* elementary step SiI₃CH₃* + * → SiI₂CH₃* + I* on NbSi₂(101̄2) with Si termination: harmonic transition-state theory on r2SCAN+rVV10//rev-vdW-DF2 (remark: the same calculation in rev-vdW-DF2 missed its lab check on barriers; an adsorbed state has a lower form, perhaps behind a barrier) log10(k_f/s⁻¹) at 200 °C 9.8, log10(k_f/s⁻¹) at 300 °C 10.3, log10(k_f/s⁻¹) at 400 °C 10.6
* ring opening of adsorbed cyclo[C(CHC)CCCHCHCH] to CCHCHCHC(C)CHC* on Ru(101̄1): harmonic transition-state theory on RPBE//rev-vdW-DF2 (remark: the barrier may be far too high, as the path may not begin at the reactant's lowest pose) log10(k_f/s⁻¹) at 200 °C 6.2, log10(k_f/s⁻¹) at 300 °C 7.5, log10(k_f/s⁻¹) at 400 °C 8.5, 300 °C reverse rate constant, log10(k/s⁻¹) 3.6